Calculated properties

r2SCAN ΔSCF on r2SCAN+rVV10 geometries predicts that a Cl atom (in ClH2Si; bonded to Si) of reacted SiH2Cl2 (split into ClH2Si (on N) and Cl (on Si)) on clean β-Si$_3$N$_4$(10$\bar{1}$0) surface (coverage 0.76 per nm²) (remark: not checked against measurements; other products may be lower) has a core-level Cl 2p3/2 binding-energy shift (relative to Cl bonded to Si in gaseous SiH2Cl2) of -1.02 eV, an initial-state part of the Cl 2p3/2 shift (relative to Cl bonded to Si in gaseous SiH2Cl2) of 0.20 eV and a final-state (screening) part of the Cl 2p3/2 shift (relative to Cl bonded to Si in gaseous SiH2Cl2) of -1.22 eV.